Q: What does DFT-PBEsol give for a (1 1 0)-oriented surface of BaGeMg (space group P2₁3, #198) (thickness t = 10.2 Å)?
A: The electron affinity is 2.3 eV.

Task: estimate the DFT-HSE06 result for inverse perovskite Ba3PbO (space group Pm-3m).
Answer: bulk modulus 38 GPa

Task: estimate the DFT-HSE06 result for BC₇K₈ (space group C222, #21) (dopants on nearby sites).
Answer: theoretical widest gap near the Fermi level 1.465 eV, theoretical gap between filled and empty levels 1.465 eV, net spin moment of the cell 2 μB, largest spin moment on one atom 0.292 μB and interaction energy of the pair (negative for attraction) -1.068 eV

Q: What does r2SCAN+rVV10 give for a (1 0 0)-oriented surface of FLuO₃Se (space group P2₁/m, #11) (thickness t = 8.5 Å)?
A: The electron affinity is 3.2 eV.

Task: estimate the AM05 result for a neutral O vacancy (site 3 of 4) in KH3Cu2S2O10 (space group C2/m) (36-atom cell, from the pure elements) (remark: doubtful: it includes the strain energy of another functional's geometry).
Answer: defect formation energy 2.9 eV

Task: estimate the r2SCAN+rVV10 result for a P dopant on an O site in FOSc (space group Pnma, #62) (1 in every 16 substituted).
Answer: net spin moment of the cell 1 μB and largest spin moment on one atom 0.485 μB

Task: estimate the optB88-vdW result for Al₄AsCu₂PSe₄ (space group C222, #21) (remark: doubtful: it includes the strain energy of another functional's geometry).
Answer: energy of mixing from CuAl2AsSe2 and CuAl2PSe2 in the I-4m2 structure 0.539 meV/atom

Task: estimate the N12 result for a neutral vacant Ge site (8-fold site) in Ge₄Hf₅ (space group P6₃/mcm, #193) (supercell of 36 atoms).
Answer: density of states within about 0.4 eV of the Fermi level 0.487 states/eV per atom

Task: estimate the DFT-PBEsol result for InSr₃Zn (space group Cmcm, #63).
Answer: elastic Debye temperature 196.8 K

Task: estimate the SCAN result for AlCr₃Hf₂ (space group R3̄m, #166).
Answer: density of states within about 0.4 eV of the Fermi level 1.042 states/eV per atom

Q: What does PBEsol+DMFT give for MnAu6Cd2 (space group C2/m) (remark: not the ground state)?
A: The largest lasting moment of a d shell in the paramagnet is 3.882 μB and the largest instantaneous moment of a d shell is 3.965 μB.

Q: What does DFT-HSE06 give for a neutral vacant O site in BiInOSc₄ (space group P2₁/m, #11) (supercell of 28 atoms)?
A: The density of states within about 0.4 eV of the Fermi level is 0.701 states/eV per atom.

Q: What does DFT-PBEsol give for LaVN2 (space group P3121)?
A: The lowest optical phonon at the zone centre (negative if imaginary) is 106.0 cm⁻¹.

Q: What does vdW-DF-C09 give for Ag₃CuTi₄Zr₄ (space group Cm, #8) (remark: doubtful: it includes the strain energy of another functional's geometry)?
A: The energy of mixing from ZrTiAg and ZrTiCu in the I4mm structure is 14.75 meV/atom.

Task: estimate the DFT-HSE06 result for a neutral vacant Cu site in CsCuSe₄ (space group P2₁2₁2₁, #19) (supercell of 48 atoms).
Answer: theoretical widest gap near the Fermi level 0.950 eV, theoretical gap between filled and empty levels 0.069 eV and largest spin moment on one atom 0.125 μB

Task: estimate the HSE03 result for PdTe₂ (space group Pa3̄, #205).
Answer: theoretical gap between filled and empty levels 0.000 eV

Task: estimate the DFT-PBEsol result for ordered Sn₀.₄Ge₀.₆Se₀.₂Te₀.₈ (space group Imm2, #44).
Answer: lattice constant a 4.211 Å, lattice constant b 5.998 Å, lattice constant c 21.50 Å, density 6.389 g/cm³, mean distance to the nearest neighbour 2.880 Å and shortest distance between two atoms 2.711 Å

Q: What does DFT-r2SCAN give for a (1 0 0)-oriented surface of Mo₃Si₄Ti₂ (space group P2₁/c, #14) (thickness t = 12.3 Å)?
A: The work function is 4.7 eV.

Q: What does DFT-HSE06 give for a neutral vacant Ba site (site 1 of 2) in Ba₃Fe₂O₉Sn (space group P4/mmm, #123) (supercell of 30 atoms) (remark: doubtful)?
A: The spin polarisation near the Fermi level is 52.61 % and the net spin moment of the cell is 14 μB.

Q: What does HSE06+D3 give for At (space group Cmce, #64)?
A: The theoretical band gap is 1.4 eV.

Q: What does DFT-HSE06 give for a (0 0 1)-oriented surface of BiGaO₃ (space group P2₁/c, #14) (thickness t = 11.3 Å)?
A: The theoretical band gap is 4.2 eV.

Task: estimate the DFT-PBEsol result for a neutral Ir-on-Mn antisite defect in IrMn₃Nb₂ (space group P6₃/mmc, #194) (36-atom supercell, referenced to the pure elements) (remark: doubtful: the cells may be in different spin or electronic states, so their differences needn't come from the stated change).
Answer: defect formation energy -0.2 eV

Q: What does DFT-r2SCAN give for a (1 0 0)-oriented surface of AlSi₂Zr₂ (space group Immm, #71) (thickness t = 3.9 Å)?
A: The surface energy is 1.8 J/m².

Task: estimate the DFT-HSE06 result for a (101̄0)-oriented surface of Au₂Cu (space group P6̄2m, #189) (thickness t = 6.5 Å) (remark: doubtful: it includes the strain energy of another functional's geometry).
Answer: surface energy 1.0 J/m²